InSn2Te3 (P-3m1) by r2SCAN+rVV10 → incompressibility 47 GPa
Ba2SnS3F2 (Pnma, orthorhombic) by DFT (r2SCAN) → incompressibility 43 GPa
C15 YPt2 by DFT (r2SCAN) → incompressibility 179 GPa
Ca2Ru3CuGe4 (P-4m2) by DFT (r2SCAN) → incompressibility 102 GPa
La3AgSiSe7 (P63) by DFT (r2SCAN) → incompressibility 56 GPa
Y2ZrN3 (P-3m1, trigonal) by DFT (r2SCAN) → incompressibility 200 GPa
Rh3In3Ga (R-3m, rhombohedral) by DFT (r2SCAN) → incompressibility 147 GPa
GaTi4N2S (P-6m2, hexagonal) by DFT (r2SCAN) → incompressibility 176 GPa
TaS2 (R-3m) by r2SCAN+rVV10 → incompressibility 48 GPa
PtSnSe4 (C2/m, monoclinic) by r2SCAN+rVV10 → incompressibility 43 GPa
Ti6CoTe2 (P-62m, hexagonal) by DFT (r2SCAN) → incompressibility 130 GPa
ZrVSi2O7 (C2, monoclinic) by r2SCAN+U → incompressibility 158 GPa